At the GFN1-xTB (tight binding) level, rutile ruthenia (uniaxial strain ε = -0.5% along [001]) shows a lowest q = 0 optical phonon frequency ν_opt (minus sign if imaginary) of 160.2 1/cm.

At the PET-OMat-S (machine-learned potential) level, cubic CdAu₃ (No. 225) shows a lowest q = 0 optical phonon frequency ν_opt (minus sign if imaginary) of 71.61 1/cm.

According to PBEsol, Zn2STe (P63mc) has a lowest q = 0 optical phonon frequency ν_opt (minus sign if imaginary) of 34.00 1/cm.

At the Stillinger-Weber (force field) level, Zn2Hg2SeTe3 (Pm) shows a lowest q = 0 optical phonon frequency ν_opt (minus sign if imaginary) of 45.97 1/cm.